{"formula": "Mg2TiSnO6", "sg": "R3, No. 146", "xc": "PBEsol+U", "CBM effective mass [m_0]": 0.65}
{"formula": "Li3Al2GaO6", "sg": "C2/m", "xc": "GGA-PBE", "CBM effective mass [m_0]": 0.50}
{"formula": "Ga3InN4", "sg": "Cm, No. 8", "xc": "DFT-LDA", "CBM effective mass [m_0]": 0.12}
{"formula": "KSbSe2", "sg": "P2/c, No. 13", "xc": "r²SCAN", "CBM effective mass [m_0]": 0.40}
{"formula": "delta-gallium(II) selenide", "sg": "P63mc, No. 186", "case": "2D form, layer count 2", "xc": "GLLB-SC", "CBM effective mass [m_0]": 0.16}
{"formula": "Hf2GeN4", "sg": "Imma, No. 74", "xc": "GGA-PBE", "CBM effective mass [m_0]": 0.44}
{"formula": "2H-molybdenum ditelluride", "sg": "P63/mmc, No. 194", "case": "2D form, layer count 2", "xc": "rev-vdW-DF2", "CBM effective mass [m_0]": 0.54}
{"formula": "SnGeSi2O8", "sg": "Pm, No. 6", "xc": "PBE+D3(BJ)", "CBM effective mass [m_0]": 0.33}
{"formula": "boron nitride", "sg": "Fmm2, No. 42", "case": "2D form, layer count 5", "xc": "rev-vdW-DF2", "remark": "doubtful", "CBM effective mass [m_0]": 0.53}
{"formula": "Sn3PbI8", "sg": "P-3m1", "xc": "PBE+D3(BJ)", "CBM effective mass [m_0]": 0.31}
{"formula": "MgZnSe2", "sg": "R3m, No. 160", "xc": "GGA-PBE", "CBM effective mass [m_0]": 0.13}
{"formula": "RbAgIn2Br8", "sg": "P-1, No. 2", "xc": "PBEsol+D3(BJ)", "CBM effective mass [m_0]": 0.34}
{"formula": "B1 barium sulphide", "xc": "GGA-PBEsol", "CBM effective mass [m_0]": 0.42}
{"formula": "KAg2SbTe4", "sg": "I-42m", "xc": "RPBE", "CBM effective mass [m_0]": 0.51}
{"formula": "3R-MoSe2", "sg": "R3m", "case": "sheet, 4 layers", "xc": "r2SCAN+rVV10", "remark": "doubtful", "CBM effective mass [m_0]": 0.52}
{"formula": "W2Mo2Te3SSe4", "sg": "Pm, No. 6", "xc": "optB88-vdW", "remark": "doubtful", "CBM effective mass [m_0]": 0.60}
{"formula": "BiSbTe3", "sg": "R3m, No. 160", "case": "2D form, layer count 3", "xc": "PBE+D3", "CBM effective mass [m_0]": 0.09}
{"formula": "HfZrSiGeO8", "sg": "I-4, No. 82", "xc": "GGA-PBEsol", "CBM effective mass [m_0]": 1.67}
{"formula": "Cs4Sn3PbCl12", "sg": "Im-3m, No. 229", "xc": "GGA-PBEsol", "CBM effective mass [m_0]": 0.17}
{"formula": "Al5P2As3", "sg": "Imm2, No. 44", "xc": "r²SCAN", "remark": "doubtful", "CBM effective mass [m_0]": 0.34}
{"formula": "Sn3Si2GeO12", "sg": "P2, No. 3", "xc": "optB88-vdW", "CBM effective mass [m_0]": 0.50}
{"formula": "monoclinic KH2N", "xc": "r²SCAN", "CBM effective mass [m_0]": 0.46}
{"formula": "Ge2NBr", "sg": "Pmn21, No. 31", "case": "2D form, 1-layer-thick film", "xc": "DFT-LDA", "remark": "doubtful", "CBM effective mass [m_0]": 0.29}
{"formula": "AgBiTeCl2", "sg": "Cmcm", "xc": "GGA-PBEsol", "CBM effective mass [m_0]": 0.26}